Calculations on Hg3ZrO2F6 (space group P-3m1) with r²SCAN+rVV10 yield a main component Vzz of the EFG tensor at Zr of -0.025 ×10²¹ V/m², a Zr quadrupolar coupling constant CQ (absolute value) of 0.108 MHz, a highest zero-field quadrupole resonance frequency of the Zr nuclei of 0.032 MHz, a main component Vzz of the EFG tensor at O of -11.4 ×10²¹ V/m², a quadrupole asymmetry parameter for oxygen of 0.00 and an O quadrupolar coupling constant CQ (absolute value) of 7.08 MHz.